{"formula": "YAuSe2", "sg": "Pmn21", "xc": "r2SCAN meta-GGA", "r2SCAN band gap before spin-orbit correction [eV]": 1.46}
{"formula": "LiLaZn2H8", "sg": "P-3", "xc": "r2SCAN meta-GGA", "electron effective mass for density of states calculations [m₀]": 2.8, "effective density of states in the conduction band at 300 K [cm⁻³]": 1.2e+20, "energy separation between the two lowest conduction bands [eV]": 0.00, "effective mass (holes) [m₀]": 0.88, "hole density-of-states effective mass [m₀]": 3.3, "effective valence band density of states (300 K) [cm⁻³]": 1.5e+20}
{"formula": "MgHgSe2", "sg": "P3m1", "xc": "r2SCAN+rVV10", "EFG tensor eigenvalue Vzz for Mg [×10²¹ V/m²]": 1.09, "ηQ(Mg)": 0.00, "Mg quadrupolar coupling magnitude [MHz]": 5.26, "Mg NQR frequency ν_NQR (highest line) [MHz]": 1.58}
{"formula": "Ta6MoPd", "sg": "I4/mmm", "xc": "r2SCAN meta-GGA", "V/N [Å³/atom]": 17.3}
{"formula": "Fr2TlSbBr6", "sg": "Fm-3m", "xc": "r2SCAN+rVV10", "ΔE_hull [meV/atom]": 29, "mass density [g/cc]": 5.18, "formation enthalpy with spin-orbit coupling [eV atom⁻¹]": -1.272}
{"formula": "Sr2PbCdCl8", "sg": "P2/m", "xc": "r2SCAN+rVV10", "minimum Cd–Cl interatomic distance [Å]": 2.64, "minimum Pb–Cl interatomic distance [Å]": 2.85, "minimum Sr–Cl interatomic distance [Å]": 2.86}
{"formula": "La3AuGeSe7", "sg": "P63", "xc": "r2SCAN+rVV10 shifted to the HSE06 gap", "ordinary index no at 589 nm (E ⊥ c)": 3.17, "c-axis refractive index at 589 nm": 3.06}
{"formula": "cubic pyrochlore Ca2Nb2O7", "xc": "r2SCAN meta-GGA", "avg. Bader vol. (Ca) [Å³]": 12.2, "avg. Bader vol. (Nb) [Å³]": 8.7, "avg. Bader vol. (O) [Å³]": 14.3}
{"formula": "Ti4Sb2AsP", "sg": "P-3m1", "xc": "r2SCAN meta-GGA", "E_f [eV atom⁻¹]": -0.93}
{"formula": "Pt4Ag7", "sg": "Cm", "xc": "r2SCAN meta-GGA", "Drude plasma frequency [eV]": 4.93, "rms electron group velocity at EF [×10⁵ m/s]": 6.44, "ρ·λ [×10⁻¹⁶ Ω m²]": 14.0, "ħω_p,min [eV]": 3.81, "largest principal plasma frequency [eV]": 6.48, "ρ × λ (best axis) [×10⁻¹⁶ Ω m²]": 8.06}
{"formula": "HfCoZn2", "sg": "Pmmn", "xc": "r2SCAN meta-GGA", "EFG tensor eigenvalue Vzz for Hf [×10²¹ V/m²]": -16.9, "ηQ(Hf)": 1, "Hf quadrupolar coupling magnitude [MHz]": 1378, "Hf NQR frequency ν_NQR (highest line) [MHz]": 264, "EFG tensor eigenvalue Vzz for Co [×10²¹ V/m²]": -2.77, "ηQ(Co)": 0.16}
{"formula": "YMgRhPt", "sg": "F-43m", "xc": "r2SCAN meta-GGA", "remark": "elastically unstable", "mass density [g/cc]": 9.49}
{"formula": "Ca2PdAg3", "sg": "Cm", "xc": "r2SCAN meta-GGA", "reflectivity for light of wavelength 450 nm [%]": 52, "reflectivity for light of wavelength 550 nm [%]": 64, "reflectivity for light of wavelength 633 nm [%]": 67, "reflectivity for light of wavelength 650 nm [%]": 66}
{"formula": "La2RhGa7", "sg": "P-4m2", "xc": "r2SCAN meta-GGA", "imaginary part of the interband dielectric function at 3 eV": 15, "imaginary part of the interband dielectric function at 5 eV": 8.3}
{"formula": "Rh2IrCu", "sg": "P4/mmm", "xc": "r2SCAN meta-GGA", "E_f [eV atom⁻¹]": 0.01}
{"formula": "FePt12Sn3", "sg": "P4/mmm", "xc": "r2SCAN meta-GGA", "DOS at the Fermi level (SOC included) [per eV per atom]": 0.40}
{"formula": "Hf2Pd2InBi", "sg": "I-42d", "xc": "r2SCAN meta-GGA", "theoretical E_gap [eV]": 0.38}
{"formula": "FeNiGa2", "sg": "P4/mmm", "xc": "r2SCAN meta-GGA", "elastic stiffness constant C11 [GPa]": 261, "elastic stiffness constant C12 [GPa]": 64.8, "elastic stiffness constant C13 [GPa]": 126, "elastic stiffness constant C33 [GPa]": 197, "elastic stiffness constant C44 [GPa]": 98.7, "elastic stiffness constant C66 [GPa]": 40.2}
{"formula": "Ba4Se3S", "sg": "R-3m", "xc": "r2SCAN+rVV10", "elastic stiffness constant C11 [GPa]": 72.5, "elastic stiffness constant C12 [GPa]": 22.7, "elastic stiffness constant C13 [GPa]": 31.0, "elastic stiffness constant C33 [GPa]": 64.1, "elastic stiffness constant C44 [GPa]": 33.4, "elastic stiffness constant C14 [GPa]": -11.7}
{"formula": "MgAgAl3", "sg": "P-1", "xc": "r2SCAN meta-GGA", "resistivity × MFP, worst axis [×10⁻¹⁶ Ω m²]": 14.9}
{"formula": "Tl2GaPuBr6", "sg": "P21/c", "xc": "r2SCAN+U", "μ_Pu [μ_B]": 4.81}
{"formula": "KSb", "sg": "P21/c", "xc": "r2SCAN+rVV10 shifted to the HSE06 gap", "long-wavelength refractive index": 2.80, "high-frequency dielectric constant": 7.84, "refractive index n (λ = 589 nm)": 3.43, "zero-frequency electronic birefringence Δn(0)": 0.462, "589 nm birefringence": 0.758, "photon energy at which the direct absorption coefficient reaches 1 μm⁻¹ [eV]": 1.35}
{"formula": "Ta2NbCo9", "sg": "R-3m", "xc": "r2SCAN meta-GGA", "mean Bader charge on tantalum atoms [e]": 1.28, "mean Bader charge on niobium atoms [e]": 1.21, "mean Bader charge on cobalt atoms [e]": -0.42}
{"formula": "Fe5Rh2Pt", "sg": "I4/mmm", "xc": "r2SCAN meta-GGA", "ε1 at 633 nm": -0.98, "optical dielectric constant (imaginary part, 633 nm)": 21}